Calculated properties

gaseous PH2(OEt), name: ethoxyphosphine by binary-encounter-Bethe (BEB) theory on Hartree-Fock orbitals with an ωB97M-V threshold (remark: not checked against measurements) -> ionization rate constant K$_{iz}$ for Maxwellian electrons at T$_e$ = 2 eV 2.2e-16 m³/s, ionization rate constant K$_{iz}$ for Maxwellian electrons at T$_e$ = 3 eV 1.8e-15 m³/s, ionization rate constant K$_{iz}$ for Maxwellian electrons at T$_e$ = 5 eV 1.3e-14 m³/s, ionization rate constant K$_{iz}$ for Maxwellian electrons at T$_e$ = 10 eV 6.9e-14 m³/s
wurtzite Zn0.67Mg0.33O with Hf on 2.08% of the cation sites and compensating vacancies on 2.08% of the cation sites, stress-free, one quasi-random Zn30Mg16HfO48 cell by r²SCAN+rVV10 -> average Born dynamical charge of Zn transverse to the c axis 2.01 e, mean c-axis Born effective charge of Zn 2.05 e, average Born dynamical charge of Mg transverse to the c axis 1.89 e, mean c-axis Born effective charge of Mg 2.01 e, average Born dynamical charge of Hf transverse to the c axis 3.81 e, mean c-axis Born effective charge of Hf 4.71 e
the gas-phase reaction SiH3CH3 → SiHCH3 + H2 by ωB97M-V//PBE0-D3(BJ) (remark: not checked against measurements) -> heat of reaction, ΔH, at 298 K 233.0 kJ/mol
Σ41 (443)[1-10] symmetric tilt grain boundary in CsCl-type RhAl by r²SCAN (remark: a lower structure may exist) -> r$_{void}$,max (void center to nearest nucleus) 2.16 Å
Te-substituted anatase TiO$_2$ (3 Te on Ti sites per 8 formula units), stress-free P1 structure, one SQS configuration by r²SCAN+rVV10 (remark: not checked against measurements; the anatase cell is partly reconstructed) -> effective number of nearest neighbors around Ti 4.8, max. Ti displacement from ideal site 0.93 Å, max. O displacement from ideal site 1.59 Å
the reaction CH3NH* → CH2NH* + H* on Si-terminated NiSi2(111) by r²SCAN+rVV10//rev-vdW-DF2 (remark: not checked against measurements) -> surface reaction energy ΔE, each adsorbate in its own cell 0.65 eV
the reaction HI* → H* + I* on Al/Ni-terminated NiAl(110) precovered with 10.7 O per nm², 0.94 nm² cell by r²SCAN+rVV10//rev-vdW-DF2 (remark: the same calculation in rev-vdW-DF2 missed its lab check on clean surfaces' barriers; the surface itself rearranges; any barrier to entering the layer is left out; the saddle is mainly another motion than the bond's breaking) -> E$_a$,app (from the gas-phase reactant) -0.34 eV
zinc-blende GaAs (F-43m), Ru on Ga's site, net spin 1 μB at charge 0 and 2 μB at charge -1 by HSE06 (remark: the spin is unsure; such barriers missed their lab check, and real ones can be far lower) -> Marcus activation energy for electron capture by the defect in charge state 0 0.02 eV, activation barrier for capture of a hole at charge -1, Marcus model 1.20 eV
an isolated pair of neutral Cl and Ta atoms, lowest electronic state found, head-on collision, by centre-of-mass energy by scalar-relativistic PBE0 (remark: not checked against measurements) -> minimum interatomic separation R$_{min}$ in a collision at 300 eV 0.822 Å, minimum interatomic separation R$_{min}$ in a collision at 1000 eV 0.585 Å, minimum interatomic separation R$_{min}$ in a collision at 3000 eV 0.4154 Å
an isolated pair of neutral Sc and Pb atoms, lowest electronic state found, the interaction energy over the bare nuclei's repulsion by scalar-relativistic r²SCAN (remark: not checked against measurements) -> screening function at r = 0.7 Å 0.0215, screening function at r = 0.8 Å 0.0149, screening function at r = 0.9 Å 0.0106
amorphous HfO2 with 6.7 OH per nm², reaction O-H* + MoO2Cl2 → O-MoO2Cl* + HCl at a full inhibitor layer of (dimethylamino)trimethylsilane (bound by SiMe3(NMe2) + H* → SiC3H9* + C2H7N; 2.5 per nm²), 1.19 nm² cell by r²SCAN+rVV10 (remark: an unconfirmed saddle; one patch of a glass that a learned potential made) -> TS bond length of the reacting H–Cl pair 1.30 Å, TS bond length of the reacting Mo–O pair 1.89 Å, TS bond length of the reacting O–H pair 2.22 Å, TS bond length of the reacting Mo–Cl pair 4.54 Å
dissociation step *SiH$_3$SiH$_2$ → *SiH$_3$ + *SiH$_2$ on the (111) facet of Cu by optB88-vdW//rev-vdW-DF2 (remark: the same calculation in rev-vdW-DF2 missed its lab check) -> forward activation barrier from the adsorbed reactant 0.15 eV
hydrogenated amorphous silicon carbonitride (SiCN:H) with 39% H (modelled as Si36N22C28H54), reaction Si-N + H2S → Si-SH + H-N of one molecule with one Si-N bond, at one 1.77 Å bond picked for a low transition state, with the attacked Si bonded to 2 N and 2 C, and the leaving N to 1 H and 2 Si at angles of 116° and 118° to the bond by r²SCAN+rVV10 (remark: the glass is a bond-switching model; the highest of 2 saddles; the attacked bond doesn't fully break; a higher saddle may lie on the way) -> ΔZPE‡ relative to the separated gas molecule and glass host 0.13 eV
AlN(0001), with NH2 on three in four of the top Al atoms and NH3 on the rest, reaction N-H* + Ru(C6H6)(chd) → N-Ru(C6H6)(chd·H)* (Ru(C6H6)(chd) = (benzene)(1,3-cyclohexadiene)ruthenium), 1.00 nm² cell by rev-vdW-DF2//r²SCAN+rVV10 (remark: r2SCAN+rVV10 missed its lab check on barriers; a lower path may exist; the polar slab has an unscreened field) -> E$_a$ from the adsorbed state 2.42 eV, apparent barrier (transition state vs. separated reactants) 1.89 eV
monoclinic ZrO2 (P21/c), Re on Zr's site, net spin 1 μB at charge +2 and 2 μB at charge +1 by HISS (remark: the host also self-traps holes; such values missed their lab check) -> emission FWHM at 0 K for hole capture in charge state +1 0.54 eV
CoAl (Pm-3m), random distribution of Co on the Al sublattice, defect site fraction 11.8/100 overall, 24% on Al sites, FM initial guess, static ions, mean over x, y and z, σ = σ_↑ + σ_↓ by r²SCAN + Kubo-Greenwood on PBEsol geometries (remark: not checked against measurements; spin mixing could raise it severalfold; functionals differ widely on it; this functional tends to overestimate metals' moments) -> ρ$_{res}$ 49.6 μΩ-cm, residual resistivity per unit defect concentration 4.2 μΩ cm per % of sites